First-principles data

Calculations on a sheet of NiPSeS2 with PET-OMat-S (machine-learned potential) (remark: not the ground state; doubtful: the cell and its end members may not have kept one structure) yield a ΔE_mix vs. isostructural 2D NiPS₃ and 2D NiPSe₃ of 7.513 meV atom⁻¹.